Within AM05, a neutral vacancy on the Ta sublattice (VTa) in TaSi3C4 [P3m1] (vs. pure elements, 32 atoms/cell) (remark: doubtful: it includes the strain energy of another functional's geometry) is found to have a defect formation enthalpy ΔHf of 3.87 eV.